Relaxed structures from a DFT study of Mo substituting for Al at the Σ3 (111)[1-10] symmetric tilt grain boundary in CsCl-type RhAl

They can include metastable forms and reference structures, such as a clean host or a free molecule. Learned potentials proposed many of the starting structures, and made any amorphous part.

A periodic cell (Al55MoRh56), relaxed in r2SCAN with the first 20 atoms held:
112
Lattice="8.4246 0 0 4.2123 7.2959 0 0 0 24.8671" pbc="T T T"
Rh 2.106 1.216 0
Rh 6.318 1.216 0
Rh 4.212 4.864 0
Rh 8.425 4.864 0
Al 0 0 1.223
Al 4.212 0 1.223
Al 2.106 3.648 1.223
Al 6.318 3.648 1.223
Rh 4.212 2.432 1.934
Rh 8.425 2.432 1.934
Rh 6.318 6.08 1.934
Rh 10.531 6.08 1.934
Rh 4.212 2.432 22.933
Rh 8.425 2.432 22.933
Rh 6.318 6.08 22.933
Rh 10.531 6.08 22.933
Al 0 0 23.644
Al 4.212 0 23.644
Al 2.106 3.648 23.644
Al 6.318 3.648 23.644
Al 2.106 1.216 2.705
Al 6.318 1.216 2.705
Al 4.212 4.864 2.705
Al 8.424 4.864 2.704
Rh 0 0 3.675
Rh 6.32 3.648 3.673
Rh 10.53 3.648 3.673
Rh 8.424 7.294 3.673
Al 4.213 2.431 4.47
Al 8.425 2.431 4.471
Al 6.319 6.079 4.471
Al 10.531 6.079 4.471
Rh 2.108 1.216 5.351
Rh 6.317 1.216 5.351
Rh 4.213 4.861 5.35
Rh 8.425 4.863 5.351
Al 2.107 3.646 6.207
Al 6.318 3.645 6.207
Al 4.213 7.294 6.208
Al 8.425 7.295 6.207
Rh 4.213 2.43 7.065
Rh 8.425 2.431 7.06
Rh 6.32 6.077 7.06
Rh 10.53 6.077 7.06
Al 2.106 1.212 7.936
Al 6.32 1.212 7.936
Al 4.213 4.863 7.938
Al 8.425 4.86 7.941
Rh 4.213 0.003 8.745
Rh 2.113 3.641 8.745
Rh 6.313 3.641 8.745
Rh 4.213 7.293 8.741
Al 4.213 2.427 9.698
Al 8.425 2.444 9.69
Al 6.332 6.067 9.689
Al 10.518 6.068 9.69
Rh 2.1 1.208 10.496
Rh 6.324 1.209 10.498
Rh 4.213 4.865 10.5
Rh 8.425 4.86 10.496
Al 4.212 0.003 11.208
Al 2.112 3.64 11.208
Al 6.313 3.64 11.208
Mo 4.212 7.291 11.344
Rh 4.212 2.429 12.421
Rh 8.424 2.479 12.413
Rh 6.361 6.051 12.415
Rh 10.486 6.051 12.414
Al 6.323 3.644 13.663
Al 10.525 3.644 13.663
Al 8.423 7.283 13.663
Al 4.211 7.289 13.763
Rh 2.104 1.209 14.37
Rh 6.318 1.209 14.37
Rh 4.211 4.858 14.37
Rh 8.424 4.858 14.405
Al 4.211 2.425 15.149
Al 8.424 2.434 15.162
Al 6.325 6.069 15.162
Al 10.522 6.069 15.163
Rh 2.11 3.64 16.122
Rh 6.314 3.64 16.122
Rh 8.424 7.295 16.122
Rh 4.211 7.291 16.153
Al 2.109 1.213 16.922
Al 6.314 1.213 16.922
Al 4.211 4.854 16.921
Al 8.424 4.858 16.931
Rh 4.212 2.428 17.804
Rh 8.424 2.428 17.808
Rh 6.318 6.075 17.808
Rh 10.53 6.075 17.809
Al 2.106 3.644 18.657
Al 6.318 3.644 18.658
Al 4.212 7.293 18.672
Al 8.424 7.293 18.658
Rh 2.106 1.214 19.516
Rh 6.317 1.214 19.516
Rh 4.212 4.861 19.516
Rh 8.424 4.862 19.517
Al 4.212 2.43 20.394
Al 8.424 2.431 20.395
Al 6.319 6.078 20.395
Al 10.53 6.078 20.395
Rh 2.106 3.647 21.193
Rh 6.318 3.647 21.194
Rh 4.212 7.295 21.195
Rh 8.424 7.295 21.194
Al 2.106 1.216 22.16
Al 6.318 1.216 22.16
Al 4.212 4.863 22.161
Al 8.424 4.864 22.162

A periodic cell (Al55MoRh56), relaxed in r2SCAN with the first 20 atoms held:
112
Lattice="8.4246 0 0 4.2123 7.2959 0 0 0 24.8671" pbc="T T T"
Rh 2.106 1.216 0
Rh 6.318 1.216 0
Rh 4.212 4.864 0
Rh 8.425 4.864 0
Al 0 0 1.223
Al 4.212 0 1.223
Al 2.106 3.648 1.223
Al 6.318 3.648 1.223
Rh 4.212 2.432 1.934
Rh 8.425 2.432 1.934
Rh 6.318 6.08 1.934
Rh 10.531 6.08 1.934
Rh 4.212 2.432 22.933
Rh 8.425 2.432 22.933
Rh 6.318 6.08 22.933
Rh 10.531 6.08 22.933
Al 0 0 23.644
Al 4.212 0 23.644
Al 2.106 3.648 23.644
Al 6.318 3.648 23.644
Al 2.106 1.216 2.704
Al 6.319 1.215 2.704
Al 4.212 4.864 2.704
Al 8.425 4.864 2.7
Rh 0 -0.001 3.674
Rh 2.105 3.648 3.674
Rh 6.319 3.648 3.674
Rh 8.425 7.294 3.674
Al 4.212 2.431 4.469
Al 8.425 2.43 4.471
Al 6.318 6.079 4.471
Al 10.532 6.079 4.471
Rh 2.107 1.215 5.349
Rh 6.317 1.215 5.349
Rh 4.212 4.862 5.349
Rh 8.425 4.863 5.347
Al 4.212 0 6.208
Al 2.108 3.644 6.207
Al 6.317 3.645 6.207
Al 4.212 7.294 6.21
Rh 4.213 2.43 7.085
Rh 8.425 2.432 7.062
Rh 6.32 6.076 7.061
Rh 10.529 6.076 7.062
Al 2.101 1.209 7.933
Al 6.323 1.209 7.933
Al 4.212 4.867 7.933
Al 8.424 4.86 7.919
Rh 6.329 3.651 8.751
Rh 10.52 3.651 8.751
Rh 4.212 7.292 8.753
Rh 8.424 7.28 8.752
Al 8.424 2.425 9.712
Al 6.316 6.077 9.712
Al 10.533 6.077 9.711
Mo 4.212 2.429 9.794
Rh 2.086 1.2 10.491
Rh 6.337 1.2 10.49
Rh 4.213 4.883 10.49
Rh 8.425 4.859 10.464
Al 6.358 3.668 11.227
Al 10.491 3.668 11.228
Al 8.424 7.247 11.227
Al 4.212 7.293 11.23
Rh 4.211 2.43 12.458
Rh 8.425 2.431 12.45
Rh 6.319 6.078 12.451
Rh 10.53 6.078 12.451
Al 2.104 3.642 13.68
Al 6.32 3.642 13.68
Al 4.212 7.29 13.677
Al 8.424 7.287 13.68
Rh 2.113 1.214 14.386
Rh 6.311 1.214 14.385
Rh 4.212 4.849 14.385
Rh 8.424 4.857 14.39
Al 4.212 2.425 15.188
Al 8.424 2.423 15.159
Al 6.316 6.075 15.159
Al 10.532 6.075 15.159
Rh 2.104 3.644 16.129
Rh 6.32 3.644 16.128
Rh 4.212 7.29 16.123
Rh 8.424 7.288 16.128
Al 2.106 1.211 16.927
Al 6.318 1.211 16.927
Al 4.212 4.859 16.927
Al 8.424 4.859 16.93
Rh 4.212 2.428 17.807
Rh 8.424 2.426 17.803
Rh 6.317 6.076 17.803
Rh 10.531 6.076 17.803
Al 2.105 3.645 18.662
Al 6.319 3.644 18.662
Al 4.212 7.292 18.661
Al 8.424 7.292 18.662
Rh 2.106 1.214 19.517
Rh 6.318 1.214 19.517
Rh 4.212 4.861 19.517
Rh 8.424 4.861 19.517
Al 4.212 2.43 20.396
Al 8.424 2.43 20.394
Al 6.318 6.078 20.394
Al 10.531 6.078 20.395
Rh 2.106 3.647 21.194
Rh 6.319 3.647 21.194
Rh 4.212 7.295 21.194
Rh 8.424 7.294 21.194
Al 2.106 1.215 22.162
Al 6.319 1.215 22.162
Al 4.212 4.864 22.161
Al 8.425 4.864 22.162

A periodic cell (Al55MoRh56, net moment 2.2 μB), relaxed in r2SCAN with the first 20 atoms held:
112
Lattice="8.4246 0 0 4.2123 7.2959 0 0 0 24.8671" pbc="T T T"
Rh 2.106 1.216 0
Rh 6.318 1.216 0
Rh 4.212 4.864 0
Rh 8.425 4.864 0
Al 0 0 1.223
Al 4.212 0 1.223
Al 2.106 3.648 1.223
Al 6.318 3.648 1.223
Rh 4.212 2.432 1.934
Rh 8.425 2.432 1.934
Rh 6.318 6.08 1.934
Rh 10.531 6.08 1.934
Rh 4.212 2.432 22.933
Rh 8.425 2.432 22.933
Rh 6.318 6.08 22.933
Rh 10.531 6.08 22.933
Al 0 0 23.644
Al 4.212 0 23.644
Al 2.106 3.648 23.644
Al 6.318 3.648 23.644
Al 2.106 1.216 2.707
Al 6.319 1.215 2.707
Al 4.212 4.864 2.707
Al 8.425 4.863 2.703
Rh 0 -0.001 3.673
Rh 6.32 3.648 3.674
Rh 10.529 3.648 3.674
Rh 8.425 7.293 3.674
Al 4.212 2.431 4.466
Al 8.425 2.43 4.474
Al 6.317 6.079 4.474
Al 10.532 6.079 4.474
Rh 8.425 4.863 5.35
Rh 2.105 1.214 5.351
Rh 6.319 1.214 5.35
Rh 4.212 4.864 5.35
Al 4.212 -0.001 6.21
Al 2.107 3.645 6.208
Al 6.317 3.645 6.208
Al 4.212 7.293 6.213
Rh 4.212 2.43 7.063
Rh 8.425 2.427 7.063
Rh 6.317 6.078 7.062
Rh 10.532 6.078 7.062
Al 8.424 4.86 7.927
Al 2.111 1.214 7.951
Al 6.314 1.214 7.951
Al 4.212 4.857 7.951
Rh 6.345 3.659 8.746
Rh 10.505 3.659 8.747
Rh 4.212 7.292 8.748
Rh 8.424 7.26 8.748
Al 8.424 2.429 9.719
Al 6.321 6.074 9.719
Al 10.529 6.074 9.718
Mo 4.212 2.428 9.773
Rh 2.061 1.185 10.512
Rh 6.363 1.184 10.512
Rh 4.213 4.913 10.511
Rh 8.425 4.858 10.503
Al 6.322 3.647 11.217
Al 10.527 3.647 11.218
Al 4.212 7.292 11.238
Al 8.424 7.286 11.218
Rh 4.212 2.429 12.49
Rh 8.425 2.435 12.459
Rh 6.323 6.076 12.46
Rh 10.527 6.075 12.46
Al 6.324 3.644 13.67
Al 10.525 3.644 13.671
Al 4.212 7.289 13.678
Al 8.425 7.283 13.671
Rh 2.111 1.212 14.384
Rh 6.313 1.212 14.383
Rh 4.212 4.851 14.383
Rh 8.424 4.857 14.39
Al 4.212 2.425 15.187
Al 8.424 2.424 15.157
Al 6.317 6.074 15.157
Al 10.532 6.074 15.157
Rh 2.105 3.643 16.125
Rh 6.319 3.643 16.125
Rh 4.212 7.29 16.124
Rh 8.424 7.289 16.125
Al 2.106 1.211 16.925
Al 6.318 1.211 16.925
Al 4.212 4.859 16.925
Al 8.425 4.858 16.928
Rh 4.212 2.427 17.806
Rh 8.424 2.427 17.802
Rh 6.318 6.075 17.802
Rh 10.531 6.076 17.802
Al 2.106 3.644 18.659
Al 6.319 3.644 18.659
Al 4.212 7.292 18.66
Al 8.424 7.292 18.66
Rh 2.106 1.214 19.516
Rh 6.318 1.214 19.516
Rh 4.212 4.861 19.516
Rh 8.425 4.862 19.516
Al 4.212 2.43 20.396
Al 8.425 2.43 20.393
Al 6.318 6.078 20.393
Al 10.531 6.078 20.393
Rh 2.106 3.647 21.194
Rh 6.319 3.647 21.194
Rh 4.212 7.295 21.194
Rh 8.424 7.294 21.194
Al 2.106 1.215 22.161
Al 6.319 1.215 22.161
Al 4.212 4.864 22.161
Al 8.425 4.864 22.161

A slab (Al55MoRh56), relaxed in r2SCAN with the first 20 atoms held:
112
Lattice="8.4246 0 0 4.2123 7.2959 0 0 0 36.31" pbc="T T F"
Rh 4.208 2.438 16.63
Rh 8.42 2.438 16.63
Rh 6.314 6.086 16.63
Rh 10.526 6.086 16.63
Al 4.208 0.006 17.323
Al 8.421 0.006 17.323
Al 6.314 3.654 17.323
Al 10.527 3.654 17.323
Rh 2.102 1.222 18.542
Rh 6.314 1.222 18.542
Rh 4.208 4.87 18.542
Rh 8.42 4.87 18.542
Al 4.208 0.006 19.759
Al 8.421 0.006 19.759
Al 6.314 3.654 19.759
Al 10.527 3.654 19.759
Rh 4.208 2.438 20.448
Rh 8.42 2.438 20.448
Rh 6.314 6.086 20.448
Rh 10.526 6.086 20.448
Rh 4.208 2.438 6.5
Rh 8.42 2.438 6.5
Rh 6.314 6.086 6.5
Rh 10.526 6.086 6.5
Al 4.208 0.007 7.134
Al 8.42 0.007 7.134
Al 6.314 3.655 7.134
Al 10.526 3.655 7.134
Rh 2.102 1.222 8.092
Rh 6.314 1.222 8.092
Rh 4.208 4.87 8.092
Rh 8.42 4.87 8.092
Al 4.208 2.439 8.888
Al 8.42 2.439 8.888
Al 6.314 6.087 8.888
Al 10.526 6.087 8.888
Rh 4.208 0.006 9.799
Rh 8.42 0.006 9.799
Rh 6.314 3.654 9.799
Rh 10.526 3.654 9.799
Al 2.102 1.222 10.591
Al 6.314 1.222 10.591
Al 4.208 4.869 10.591
Al 8.42 4.869 10.591
Rh 4.208 2.438 11.5
Rh 8.42 2.438 11.5
Rh 6.314 6.086 11.5
Rh 10.526 6.086 11.5
Al 4.208 0.005 12.319
Al 8.42 0.005 12.32
Al 6.314 3.653 12.319
Al 10.526 3.653 12.319
Rh 2.102 1.222 13.199
Rh 6.314 1.222 13.199
Rh 4.208 4.87 13.199
Rh 8.42 4.87 13.199
Al 4.208 2.437 14.073
Al 8.42 2.437 14.073
Al 6.314 6.085 14.073
Al 10.526 6.085 14.073
Rh 4.208 0.005 14.877
Rh 8.42 0.005 14.877
Rh 6.314 3.654 14.877
Rh 10.526 3.653 14.877
Al 2.102 1.222 15.833
Al 6.314 1.222 15.833
Al 4.208 4.87 15.833
Al 8.42 4.87 15.833
Al 2.102 1.222 21.241
Al 6.313 1.222 21.241
Al 4.208 4.869 21.24
Al 8.42 4.869 21.239
Rh 4.208 0.005 22.204
Rh 8.42 0.005 22.204
Rh 6.314 3.653 22.205
Rh 10.526 3.653 22.205
Al 4.208 2.438 23.015
Al 8.42 2.437 23.004
Al 6.314 6.085 23.004
Al 10.526 6.085 23.004
Rh 2.103 1.222 23.88
Rh 6.312 1.222 23.88
Rh 4.208 4.869 23.88
Rh 8.42 4.869 23.878
Al 4.208 0.014 24.752
Al 8.42 0.005 24.755
Al 2.109 3.648 24.751
Al 6.306 3.648 24.751
Rh 4.208 2.436 25.642
Rh 8.42 2.437 25.585
Rh 6.315 6.084 25.586
Rh 10.525 6.084 25.586
Al 8.42 4.868 26.449
Al 2.105 1.222 26.462
Al 6.31 1.222 26.462
Al 4.208 4.864 26.462
Rh 8.42 0.004 27.286
Rh 6.323 3.659 27.27
Rh 10.517 3.659 27.27
Rh 8.42 7.289 27.272
Al 8.42 2.447 28.281
Al 6.322 6.08 28.284
Al 10.517 6.08 28.284
Mo 4.208 2.436 28.51
Rh 2.071 1.204 28.95
Rh 6.344 1.204 28.95
Rh 8.42 4.869 28.944
Rh 4.208 4.903 28.95
Al 8.42 0.004 29.842
Al 6.37 3.685 29.821
Al 10.47 3.685 29.821
Al 8.42 7.235 29.823

A slab (Al55MoRh56), relaxed in r2SCAN with the first 20 atoms held:
112
Lattice="8.4246 0 0 4.2123 7.2959 0 0 0 36.31" pbc="T T F"
Rh 4.208 2.438 16.63
Rh 8.42 2.438 16.63
Rh 6.314 6.086 16.63
Rh 10.526 6.086 16.63
Al 4.208 0.006 17.323
Al 8.421 0.006 17.323
Al 6.314 3.654 17.323
Al 10.527 3.654 17.323
Rh 2.102 1.222 18.542
Rh 6.314 1.222 18.542
Rh 4.208 4.87 18.542
Rh 8.42 4.87 18.542
Al 4.208 0.006 19.759
Al 8.421 0.006 19.759
Al 6.314 3.654 19.759
Al 10.527 3.654 19.759
Rh 4.208 2.438 20.448
Rh 8.42 2.438 20.448
Rh 6.314 6.086 20.448
Rh 10.526 6.086 20.448
Rh 8.422 2.324 6.468
Rh 4.21 2.439 6.532
Rh 6.218 6.142 6.467
Rh 10.625 6.142 6.467
Al 4.209 0.001 7.098
Mo 8.422 0.005 7.114
Al 6.32 3.656 7.098
Al 10.523 3.656 7.098
Rh 8.422 4.87 8.039
Rh 2.124 1.235 8.073
Rh 6.295 1.235 8.073
Rh 4.209 4.845 8.074
Al 4.209 2.437 8.918
Al 8.421 2.454 8.893
Al 6.33 6.077 8.892
Al 10.513 6.077 8.892
Rh 4.209 0.003 9.791
Rh 8.421 0.005 9.772
Rh 6.317 3.655 9.791
Rh 10.526 3.655 9.791
Al 2.104 1.222 10.597
Al 6.314 1.222 10.597
Al 4.209 4.868 10.598
Al 8.421 4.869 10.579
Rh 4.209 2.438 11.503
Rh 8.421 2.435 11.496
Rh 6.313 6.087 11.496
Rh 10.529 6.087 11.496
Al 4.209 0.004 12.319
Al 8.421 0.006 12.328
Al 6.316 3.654 12.319
Al 10.526 3.654 12.319
Rh 2.102 1.222 13.199
Rh 6.315 1.222 13.199
Rh 4.208 4.871 13.199
Rh 8.421 4.87 13.193
Al 4.208 2.438 14.078
Al 8.421 2.438 14.075
Al 6.315 6.085 14.075
Al 10.526 6.085 14.075
Rh 4.208 0.005 14.876
Rh 8.42 0.005 14.878
Rh 6.314 3.654 14.876
Rh 10.526 3.654 14.876
Al 2.102 1.222 15.836
Al 6.314 1.222 15.836
Al 4.208 4.87 15.836
Al 8.42 4.87 15.834
Al 2.102 1.222 21.248
Al 6.314 1.222 21.248
Al 4.208 4.87 21.248
Al 8.42 4.87 21.248
Rh 4.208 0.005 22.202
Rh 8.42 0.005 22.202
Rh 6.314 3.653 22.202
Rh 10.526 3.653 22.202
Al 4.208 2.438 23.013
Al 8.42 2.437 23.013
Al 6.314 6.085 23.013
Al 10.527 6.085 23.013
Rh 2.102 1.221 23.878
Rh 6.314 1.221 23.878
Rh 4.208 4.869 23.878
Rh 8.421 4.869 23.878
Al 4.208 0.005 24.754
Al 8.421 0.005 24.754
Al 6.314 3.653 24.754
Al 10.527 3.653 24.754
Rh 4.208 2.437 25.588
Rh 8.421 2.437 25.588
Rh 6.314 6.085 25.588
Rh 10.527 6.085 25.588
Al 2.102 1.222 26.476
Al 6.315 1.222 26.476
Al 4.208 4.869 26.476
Al 8.421 4.869 26.476
Rh 4.209 0.006 27.26
Rh 8.421 0.006 27.26
Rh 6.315 3.654 27.26
Rh 10.527 3.654 27.26
Al 4.209 2.438 28.316
Al 8.421 2.438 28.316
Al 6.315 6.086 28.317
Al 10.527 6.086 28.316
Rh 2.103 1.222 28.961
Rh 6.315 1.222 28.96
Rh 4.209 4.87 28.961
Rh 8.421 4.87 28.96
Al 4.209 0.005 29.819
Al 8.421 0.005 29.819
Al 6.315 3.653 29.819
Al 10.527 3.653 29.819

A slab (Al55MoRh56), relaxed in r2SCAN with the first 20 atoms held:
112
Lattice="8.4246 0 0 4.2123 7.2959 0 0 0 36.31" pbc="T T F"
Rh 4.208 2.438 16.63
Rh 8.42 2.438 16.63
Rh 6.314 6.086 16.63
Rh 10.526 6.086 16.63
Al 4.208 0.006 17.323
Al 8.421 0.006 17.323
Al 6.314 3.654 17.323
Al 10.527 3.654 17.323
Rh 2.102 1.222 18.542
Rh 6.314 1.222 18.542
Rh 4.208 4.87 18.542
Rh 8.42 4.87 18.542
Al 4.208 0.006 19.759
Al 8.421 0.006 19.759
Al 6.314 3.654 19.759
Al 10.527 3.654 19.759
Rh 4.208 2.438 20.448
Rh 8.42 2.438 20.448
Rh 6.314 6.086 20.448
Rh 10.526 6.086 20.448
Rh 4.207 2.438 6.434
Rh 8.419 2.417 6.499
Rh 6.296 6.093 6.499
Rh 10.542 6.093 6.499
Al 8.419 0.004 7.05
Al 6.354 3.675 7.065
Al 10.484 3.675 7.065
Al 8.419 7.252 7.066
Rh 2.081 1.207 8.075
Rh 6.333 1.208 8.075
Rh 4.207 4.891 8.074
Rh 8.419 4.867 8.103
Mo 4.207 2.436 8.722
Al 8.419 2.441 8.888
Al 6.318 6.08 8.888
Al 10.52 6.08 8.888
Rh 4.207 0.006 9.778
Rh 8.419 0.003 9.787
Rh 6.311 3.651 9.779
Rh 10.528 3.651 9.779
Al 2.099 1.218 10.599
Al 6.315 1.218 10.599
Al 4.207 4.87 10.599
Al 8.419 4.867 10.61
Rh 4.207 2.435 11.493
Rh 8.419 2.441 11.495
Rh 6.318 6.082 11.495
Rh 10.521 6.082 11.495
Al 4.207 0.007 12.32
Al 8.419 0.004 12.317
Al 6.311 3.651 12.32
Al 10.528 3.651 12.32
Rh 2.1 1.22 13.198
Rh 6.314 1.22 13.198
Rh 4.207 4.87 13.198
Rh 8.42 4.869 13.202
Al 4.207 2.437 14.079
Al 8.42 2.436 14.076
Al 6.313 6.085 14.076
Al 10.526 6.085 14.076
Rh 4.207 0.005 14.876
Rh 8.42 0.005 14.876
Rh 6.314 3.653 14.876
Rh 10.526 3.653 14.876
Al 2.101 1.222 15.837
Al 6.314 1.221 15.837
Al 4.208 4.87 15.837
Al 8.42 4.869 15.839
Al 2.102 1.222 21.247
Al 6.314 1.222 21.247
Al 4.208 4.87 21.248
Al 8.42 4.87 21.248
Rh 4.208 0.005 22.201
Rh 8.42 0.005 22.201
Rh 6.314 3.653 22.201
Rh 10.526 3.653 22.201
Al 4.208 2.437 23.013
Al 8.42 2.437 23.013
Al 6.314 6.085 23.013
Al 10.527 6.085 23.013
Rh 2.102 1.221 23.877
Rh 6.314 1.221 23.877
Rh 4.208 4.869 23.877
Rh 8.42 4.869 23.877
Al 4.208 0.005 24.754
Al 8.42 0.005 24.754
Al 6.314 3.653 24.754
Al 10.527 3.653 24.754
Rh 4.208 2.437 25.588
Rh 8.421 2.437 25.588
Rh 6.314 6.085 25.588
Rh 10.527 6.085 25.588
Al 2.102 1.222 26.476
Al 6.314 1.222 26.476
Al 4.208 4.87 26.476
Al 8.421 4.87 26.476
Rh 4.208 0.006 27.26
Rh 8.421 0.006 27.26
Rh 6.314 3.654 27.26
Rh 10.527 3.654 27.26
Al 4.208 2.438 28.316
Al 8.421 2.438 28.316
Al 6.315 6.086 28.316
Al 10.527 6.086 28.316
Rh 2.102 1.222 28.96
Rh 6.315 1.223 28.96
Rh 4.208 4.87 28.96
Rh 8.421 4.871 28.96
Al 4.208 0.006 29.819
Al 8.421 0.006 29.819
Al 6.314 3.654 29.819
Al 10.527 3.654 29.819
